O impurity atom in an interstitial site of the asymmetric 33.6° Σ33 (-2 -13 5)/(-3 -3 2) GB in bcc Mo, site ranked 1 of 90 by stability with a machine-learned interatomic potential (1 = most stable), 0.72 solute atoms/nm² by r²SCAN → minimum O-Mo internuclear distance 2.08 angstrom, Bader partial charge on the O solute -1.27 e, volume of the Voronoi polyhedron around the O solute 11.2 Å^3